Computed values

transition-state theory on rev-vdW-DF2//r2SCAN+rVV10 run on a-HfO2 (6.7 OH/nm²), reaction Hf(NO3)4 → Hf(NO3)3* + NO3* at a full inhibitor layer of aniline (bound by aniline + OH* → C6H6N* + H2O; 4.2 per nm²), less one molecule per cell,, 1.19 nm² surface unit cell, gas-phase pressure of 10 Pa (remark: not checked against measurements; from a constrained structure, not a true saddle; one patch of a glass that a learned potential made; the product can fall back, so it assumes a further step that takes 1 s; with estimated vibrations) finished: log10 of the net rate per site in s⁻¹, ignoring competing reactions (150 °C) = -15.6, log10 of the net rate per site in s⁻¹, ignoring competing reactions (250 °C) = -15.7, log10 of the net rate per site in s⁻¹, ignoring competing reactions (350 °C) = -15.7
transition-state theory on optB88-vdW//r2SCAN+rVV10 run on amorphous SiO2 with 4.1 OH per nm², reaction O-[C3H9Si]* + Ru(acac)2(CO)2 → O-Ru(acac)(CO)2* + [C3H9Si]acac (Ru(acac)2(CO)2 = bis(acetylacetonato)dicarbonylruthenium) at a full inhibitor layer of (dimethylamino)trimethylsilane (bound by SiMe3(NMe2) + H* → SiC3H9* + C2H7N; 2.8 per nm²), less one molecule per cell,, 1.45 nm² cell, gas at 10 Pa (remark: not checked against measurements; a higher saddle may lie on the way; crowded by its periodic images; one patch of a glass that a learned potential made; the slab has a lower form; with estimated vibrations) finished: log10 of the net rate per site in s⁻¹, ignoring competing reactions (150 °C) = -27.9, log10 of the net rate per site in s⁻¹, ignoring competing reactions (250 °C) = -23.3